First-principles data

Task: estimate the ωB97X-D3(BJ) result for gaseous SiH3(NCO)⁺ (doublet, cation of: (isocyanato)silane).
Answer: max. bond angle H-Si-N 106 °